Calculated properties

## CH₂CHCHCH(a) → CH₂CHCHC(a) + H(a) on the Rh(111) facet
harmonic transition-state theory on optB88-vdW//rev-vdW-DF2 results
remark: the same calculation in rev-vdW-DF2 missed its lab check on barriers
log₁₀ of the forward rate constant k_f (s⁻¹) at 200 °C: 9.2
log₁₀ of the forward rate constant k_f (s⁻¹) at 300 °C: 9.9
log₁₀ of the forward rate constant k_f (s⁻¹) at 400 °C: 10.4
log10 k_b (s⁻¹ per site, unit coverages) at 300 °C: 8.2

## 2H-AlN, Ti substituting for Al, q = +1, defect density 1×10²⁰ cm⁻³, RTA at 300 K, without phonon-carrier scattering
PBEsol (partly with r2SCAN force constants) + T-matrix and Boltzmann transport results
remark: the same calculation in r2SCAN missed its lab check on dopants that give free carriers; the defect's scattering is probably a little low
phonon frequency at 50% thermal conductivity accumulation: 4.0 THz
MFP below which phonons contribute 50% of the lattice thermal conductivity: 350 nm

## adsorbate-free anatase TiO₂(101), ordered monolayer of the sulfonic acid C4H10O3S (R-SO3H → RSO3* + H*, R = butyl, H* on a surface anion), grafting density 5.17 molecules/nm², 2 per simulation cell
optB88-vdW on rev-vdW-DF2 geometries results
remark: not checked against measurements
reaction energy per molecule relative to the uncoated surface and gas-phase molecules (negative = favorable): -1.97 eV

## SiO₂(101) (α-cristobalite, single SiOH: 4.9 nm⁻²), C atom (in C6H20HfN3O3Sn; bonded to 3 H and N; one of 6 alike) of the adsorbed product of the step Hf-O-H* + Sn(NMe2)4 → Hf-O-Sn(NMe2)3* + HNMe2 (earlier: HfCl4 binds at O-H and loses Cl as HCl, then H2O replaces the grafted group's Cl with OH, releasing HCl (three times)), adsorption density 0.61 nm⁻²
r2SCAN on r2SCAN+rVV10 geometries results
remark: the product may have lower forms
ground-state Bader charge of C: 0.32 e
Bader charge of C with the core hole (hole charge included): -0.73 e
core-hole-induced increase in the adsorbate's Bader electron count (overestimates CT): 0.07
range (max − min) of C 1s shifts over like atoms in the initial-state approximation: 0.49 eV

## an isolated pair of neutral Ge and Y atoms, lowest electronic state found, head-on collision, by centre-of-mass energy
scalar-relativistic r2SCAN results
remark: not checked against measurements
internuclear separation at closest approach for E = 1000 eV: 0.614 angstrom
internuclear separation at closest approach for E = 3000 eV: 0.4326 angstrom

## amorphous In2O3, reaction In-O + H2O → In-OH + H-O of one molecule with one In-O bond, at one 2.23 Å bond picked as typical, with the attacked In bonded to 6 O, and the leaving O to 4 In at angles of 101°, 103° and 114° to the bond
rev-vdW-DF2 on r2SCAN+rVV10 geometries results
remark: barely checked against measurements; a learned potential made the glass; other bonds change too; probably about 0.2 eV too low, to judge by coupled cluster on molecules; the search is unsure in glasses with a metal; includes the molecule's move from another atom, where it may react more easily
activation energy E_a from the lowest-energy pre-reaction state at the bond: 1.22 eV

## non-crystalline InGaZnO₄, In atom (bonded to 5 O; to 6 O without the defect; 2.41 Å from the defect) at an O vacancy holding one H (charge +1; as H on metal; the missing O was bonded to 2 In and 2 Zn; nearest metals Zn at 1.9 Å, In at 2.0 Å, In at 2.4 Å, Zn at 2.5 Å and Zn at 3.8 Å)
r²SCAN results
remark: such values missed their lab check, which had only other elements; a learned potential made the glass; the sign means little, as η is near 1
¹¹⁵In C_Q: -243 MHz
asymmetry parameter η of the electric field gradient tensor: 0.96

## Mg/Zr co-substituted wurtzite AlN with cation-site fractions of 8.33% Mg and 8.33% Zr, (0001) growth plane, +1% biaxial strain, one quasi-random Al₄₀Mg₄Zr₄N₄₈ simulation cell, free of domain walls
GGA-PBEsol results
remark: not checked against measurements
piezoelectric tensor element e33: 2.28 C/m2
piezoelectric tensor element e31: -0.66 C/m2
piezoelectric tensor element e15: -0.27 C/m2
substrate-clamped piezoelectric coefficient (e31,f): -1.69 C/m2

## Cl at the Σ3 (112)[1-10] symmetric tilt grain boundary (coherent twin) in bcc Mo, substituting for Mo, 2.74 solute atoms per nm²
r2SCAN + Landauer transport results
remark: this method missed its lab check on pure metals' clean boundaries; may not be converged
solute-induced increase in specific grain boundary resistance: 0.265 fΩ m²
RA: 0.919 fΩ m²
mean probability of electron backscattering at the interface: 52.4 %
area-normalized Landauer conductance: 0.5707 ×10¹⁵ S/m²

## CH₂CCH₂ adsorbed on the Al/Ir termination of IrAl(110)
rev-vdW-DF2 results
remark: this method missed its lab check on binding energies
adsorption free energy in the harmonic approximation at 200 °C and 10 Pa: -0.44 eV
adsorption free energy in the harmonic approximation at 300 °C and 10 Pa: -0.17 eV
adsorption free energy in the harmonic approximation at 400 °C and 10 Pa: 0.10 eV

## β-Si₃N₄, missing N atom, charge 0, spin 1/2, on the N site with 3 Si at a mean 1.73 Å, about Cs symmetry, nucleus: Si with 3 N at 1.76 to 1.80 Å, 3.02 Å from the atom with the most spin
PBEsol on HSE06 geometries results
remark: the isotropic part lacks core polarization
isotropic hyperfine constant a(²⁹Si): -169 MHz
²⁹Si anisotropic hyperfine parameter b (with A∥ = a + 2b): -10.3 MHz

## gamma-InSe (space group R3m), B on Se's site, on the 3a site with 3 In neighbours at a mean 2.65 Å, with the pure elements as reservoirs
rev-vdW-DF2 with HSE06 band edges results
remark: not checked against measurements
formation energy with the Fermi level at midgap: 3.98 eV
lowest-formation-energy charge state at midgap: -1 e

## a-Al₂O₃ with a surface OH coverage of 7.2 per nm², H2 adsorbed on a full inhibitor layer of methanethiol (bound by MeSH + OH* → CH3S* + H2O; 4.5 per nm²), surface cell area 1.11 nm²
HSE06-D3(BJ)//r2SCAN+rVV10 results
remark: r2SCAN+rVV10 missed its lab check on layers' densities and losses; one patch of a glass that a learned potential made; the slab has a lower form
molecular adsorption energy, E(surface + molecule) − E(surface) − E(molecule): -0.12 eV

## a-InGaZnO (In:Ga:Zn = 4:2:3), In atom (with a share of the trapped electrons; neighbours O at 2.12, 2.15, 2.19, 2.36 and 2.42 Å; nearest metal Zn at 2.78 Å; 4.71 Å from the defect) at interstitial H (charge -1; as a hydroxyl; nearest metals Ga at 2.3 Å, Zn at 2.5 Å, Zn at 2.5 Å, Zn at 2.5 Å and Ga at 2.6 Å)
LAK ΔSCF on r2SCAN geometries results
remark: not checked against measurements; a learned potential made the glass; it may ionize in a larger cell; metals trap two of the electrons, and in HSE06 such forms are almost never as stable as charge +1; without the cell's charged background, about 0.2 eV higher per unit of positive charge
indium 3d core-level binding energy minus its mean value in the film without defects: -0.93 eV

## O vacancy with added H near the amorphous Al₂O₃/amorphous In₃GaZn₂O₈ interface, in the amorphous Al₂O₃, 5.2 Å away from interface 1
HSE results
remark: one site in one model; a nearby site is lower; a lower state of another sort isn't counted; a lower structure may be missing; the passivant doesn't stay bonded at the defect; includes a wider rearrangement of the stack; not checked against measurements
DFT reaction energy of passivation against H₂ molecules, E_F at mid-gap in amorphous In₃GaZn₂O₈ (negative values exothermic): -2.48 eV

## gas-phase ion-pair dissociation e⁻ + GeFCl → GeCl⁺ + F⁻ + e⁻
B2GP-PLYP-D3(BJ)//ωB97X-D3(BJ) results
remark: not checked against measurements
E_th (thermochemical, 0 K): 9.40 eV

## the reaction Al(CH3CH(CH2)CH3)3F* + TiF3* → Al(CH3CH(CH2)CH3)2F* + Ti(CH3CH(CH2)CH3)F3* on Al-terminated γ-TiAl(110)
harmonic transition-state theory on r2SCAN+rVV10//rev-vdW-DF2 results
remark: the same calculation in rev-vdW-DF2 missed its lab check on barriers; the slab's lower magnetic state isn't used
log10 k_b (s⁻¹ per site, unit coverages) at 300 °C: 1.6

## wurtzite GaN, N-N pair (Nᵢ–Nᵢ), charge +2, Cs symmetry, local vibrational mode: the 7th highest of 8 found about its light atoms, shared by the defect's N and N, in a phonon gap
r²SCAN results
remark: its lab check passed, but had no case like this; the defect has a further local mode, which wasn't calculated
harmonic isotopic shift on replacing both ¹⁴N atoms of the defect with ¹⁵N: -11.6 cm-1

## gas-phase dissociation SiF(OMe)2⁻ → SiF(OMe)⁻ + OCH3
ωB97M-V//ωB97X-D3(BJ) results
remark: not checked against measurements
reaction energy for dissociation at 0 K: 4.52 eV

## an N vacancy near the interface of Al2O3 on Al0.25Ga0.75N(0001), 4.0 Å into the Al0.25Ga0.75N from interface 1, the Ga face, (0001), of Al0.25Ga0.75N against Al2O3, at a site bonded to 2 Al + 2 Ga
TASK results
remark: one site in one model; one charge is only metastable; the same calculation in HSE06 missed its lab check
Fermi level position above the Al₀.₂₅Ga₀.₇₅N VBM where the stable charge state changes between +2 and +1: -0.06 eV

## Ca/Si co-substituted wurtzite AlN with cation-site fractions of 8.33% Ca and 8.33% Si, zero external stress, random alloy modelled by one Al₄₀Ca₄Si₄N₄₈ SQS
GGA-PBEsol results
remark: not checked against measurements
lattice constant a: 3.149 angstrom
c-axis lattice constant: 5.041 angstrom

## Pd2Si (space group P-62m), free-standing 0.79 nm diameter [0001] nanowire, 12 atoms per repeat, as Pd8Si4, 300 K, current along the wire
PBEsol on rescaled r2SCAN geometries results
remark: not checked against measurements; very sensitive to the Fermi level
ballistic conductance G with a rigid -0.2 eV shift of the Fermi level: 1.73 G₀
ballistic conductance G with a rigid -0.1 eV shift of the Fermi level: 3.14 G₀
ballistic conductance G with a rigid +0.1 eV shift of the Fermi level: 1.36 G₀
ballistic conductance G with a rigid +0.2 eV shift of the Fermi level: 1.02 G₀

## isolated neutral V–La atom pair, spin-polarized (unrestricted), lowest state found
scalar-relativistic r2SCAN results
net number of unpaired electrons at 0.7 Å: 0.00
net number of unpaired electrons at 0.9 Å: 0.00
net number of unpaired electrons at 1 Å: 0.00
net number of unpaired electrons at 1.1 Å: 0.00
net number of unpaired electrons at 1.2 Å: 2
net number of unpaired electrons at 2 Å: 2

## gaseous NbO(OMe)3⁺, doublet, cation of: trimethoxooxoniobium
ωB97X-D3(BJ) results
Nb partial atomic charge (Hirshfeld): 1.14 e
net Hirshfeld charge on the single-atom oxygen ligand of the central niobium: -0.17 e
minimum q_Hirshfeld among the OMe ligands: 0.00 e
highest net Hirshfeld charge of any OCH3 ligand: 0.03 e
net Hirshfeld spin population at the Nb site: 0.00
Hirshfeld spin population on the terminal O atom bonded to the central Nb: 0.91